Computed values

According to r2SCAN+rVV10, triclinic C9H13F6N2O2PRu (P1, triclinic) has a ΔE(VB1–VB2) of 0.07 eV.

According to DFT-r2SCAN, tetragonal iron mercury thiocyanate (I-4, tetragonal) has a hole effective mass m_h* in the (001) plane of 4.1 m₀ and a c-axis hole mass m_h,c of 22 m₀.

According to r2SCAN+rVV10, C16H14N4 (P21/c) has a number of 2p electrons per carbon atom in filled states of 2.8, a VBM-referenced center of mass of the occupied C 2p partial DOS of -4.45 eV, a number of 1s electrons per hydrogen atom in filled states of 0.7, a VBM-referenced center of mass of the occupied H 1s partial DOS of -5.27 eV, a number of 2p electrons per nitrogen atom in filled states of 3.2 and a VBM-referenced center of mass of the occupied N 2p partial DOS of -4.51 eV.

According to DFT-r2SCAN, monoclinic aluminum sulfide (C2/m, monoclinic) has a heat of formation of -1.19 eV/atom. Experimentally, Al2S3 (P61) has a formation enthalpy of -172.9 kcal/mol (298 K, combustion microbomb calorimetry).

At the r2SCAN shifted to the HSE06 gap level, orthorhombic CsSbPoO6 (Imma, orthorhombic) shows a zero-frequency electronic refractive index of 2.10, an optical permittivity ε_opt of 4.39, an optical constant n at 589 nm of 2.44, a Δn (long-wavelength limit) of 0.097, a birefringence (λ = 589 nm) of 0.139 and an E_onset (direct absorption, α = 1/μm) of 1.98 eV.

According to DFT-r2SCAN, Mg6Pt2Ag (P-3m1) has a ħω_p of 6.37 eV, a v_F,rms of 8.89 ×10⁵ m/s, a figure of merit ρ_0λ of 11.2 ×10⁻¹⁶ Ω m², a smallest intraband plasma frequency of 5.81 eV, a largest principal value of ω_p of 6.64 eV and a ρ_0λ along the best axis of 10.5 ×10⁻¹⁶ Ω m².

According to DFT-r2SCAN, monoclinic Mg4Ir2B3 (C2/m, monoclinic) has a second-order elastic constant C46 of 4.8 GPa.

At the DFT-r2SCAN level, TaV2Mo2 (R-3m) shows a ħω_p of 5.10 eV, a v_F,rms of 4.31 ×10⁵ m/s, a figure of merit ρ_0λ of 9.23 ×10⁻¹⁶ Ω m², a smallest intraband plasma frequency of 5.04 eV, a largest principal value of ω_p of 5.22 eV and a ρ_0λ along the best axis of 9.00 ×10⁻¹⁶ Ω m².

At the DFT-r2SCAN level, Ti3RuPd2 (P4/mmm) shows a principal EFG component V_zz at the Ru site of 2.28 ×10²¹ V/m², an asymmetry parameter η of the Ru EFG tensor of 0.00, a Ru NQCC (absolute value) of 25.3 MHz, a position of the highest-frequency peak in the ruthenium NQR spectrum of 7.59 MHz, a principal EFG component V_zz at the Pd site of -1.29 ×10²¹ V/m² and an asymmetry parameter η of the Pd EFG tensor of 0.00.

According to DFT-r2SCAN, Mg5HfAu6 (Immm) has a width of the photon-energy range with hyperbolic dispersion of 0.00 eV and a mean interband ε″ (800–2500 nm) of 61.

At the DFT-r2SCAN level, monoclinic BaBiBS4 (P2_1/m, monoclinic) shows a number of 5p electrons per barium atom in filled states of 6.0, a VBM-referenced center of mass of the occupied Ba 5p partial DOS of -12.32 eV, a number of 6s electrons per bismuth atom in filled states of 2.0, a VBM-referenced center of mass of the occupied Bi 6s partial DOS of -9.75 eV, a number of 6p electrons per bismuth atom in filled states of 2.1 and a number of 2p electrons per boron atom in filled states of 2.3.

At the r2SCAN+rVV10 level, monoclinic La3ScSb4 (P2/c, monoclinic) shows a number of 5d electrons per lanthanum atom in filled states of 2.0, a number of 4f electrons per lanthanum atom in filled states of 0.2, an occupied La 4f band centre relative to E_F of -1.26 eV, a number of 3d electrons per scandium atom in filled states of 1.6, an occupied Sc 3d band centre relative to E_F of -1.62 eV and a number of 5s electrons per antimony atom in filled states of 1.5.